Computed values

compound, space group, theory, energy spacing of the two uppermost valence bands [eV]
MgBi2O4, "P42/mbc, no. 135", DFT-r2SCAN, 0.00
OsTl2K2O6, "C2/m, no. 12", DFT-r2SCAN, 0.86
CaP2S6, "C2/c, no. 15", DFT-r2SCAN, 0.07
ZnAlON, Pca21, DFT-r2SCAN, 0.01
PaBa2K3S6, "C2/m, no. 12", r2SCAN+rVV10, 0.14
Zn3Rb2S4, "Ibam, no. 72", DFT-r2SCAN, 0.00
C13H8N4S4, "C2/c, no. 15", r2SCAN+rVV10, 0.00
Pa2ZnAcN5, "I4/mcm, no. 140", DFT-r2SCAN, 0.00
Sr6CdZrB6O18, "R-3, no. 148", DFT-r2SCAN, 0.00
RbSnClF2, Cm, r2SCAN+rVV10, 1.69
ScBiSr2O6, "P21/c, no. 14", DFT-r2SCAN, 0.00
V2BiLuO8, "I-4m2, no. 119", DFT-r2SCAN, 0.70
NaTl3Cl6, P21/c, r2SCAN+rVV10, 0.00
AcBiOS2, P4/nmm, DFT-r2SCAN, 0.00
zircon scandium orthovanadate, -, DFT-r2SCAN, 0.16
sulvanite Cu3VS4, P-43m, DFT-r2SCAN, 0.00
Sr2CuF7, C2/c, DFT-r2SCAN, 0.00
SnInS2, "P-1, no. 2", r2SCAN+rVV10, 0.42
C30H26F8N4O2, P-1, r2SCAN+rVV10, 0.00
trisodium bismuthide, "P-3c1, no. 165", r2SCAN+rVV10, 0.00
ScBa2HO3, "P4/nmm, no. 129", DFT-r2SCAN, 0.00
BiAgCa2S4, "Fmm2, no. 42", DFT-r2SCAN, 0.05
Sn2ZnK2Se6, "P4/ncc, no. 130", r2SCAN+rVV10, 0.00
NdRbGeS4, "P21/m, no. 11", r2SCAN+rVV10, 0.20
C3H6ClN3O4, Cmc21, r2SCAN+rVV10, 0.00
HoMoB4, Pbam, DFT-r2SCAN, 0.00
C15H15ClN2O3, "P-1, no. 2", r2SCAN+rVV10, 0.01
cesium monosilicide, "P-43n, no. 218", DFT-r2SCAN, 0.00
SrBa2As2, "P21/c, no. 14", r2SCAN+rVV10, 0.06
C34H22F4, "P-1, no. 2", r2SCAN+rVV10, 0.84
C8H17N5O5Zn, C2, r2SCAN+rVV10, 0.15
Rh3NaFr2F12, "R-3m, no. 166", DFT-r2SCAN, 0.00